Calculated properties

Within r²SCAN, CuRu4Nb3 [I4/mmm] is found to have a superconducting temperature at other mu star (0.10) of 2.4 K and a superconducting temperature at other mu star (0.16) of 0.70 K.